First-principles data

Task: estimate the rev-vdW-DF2 result for Al(EtCp) adsorbed on Al-terminated Ni2Al3(10-11) (remark: this method missed its lab check on binding energies).
Answer: harmonic ΔG_ads at 200 °C, 10 Pa -0.55 eV, harmonic ΔG_ads at 300 °C, 10 Pa -0.28 eV and harmonic ΔG_ads at 400 °C, 10 Pa -0.02 eV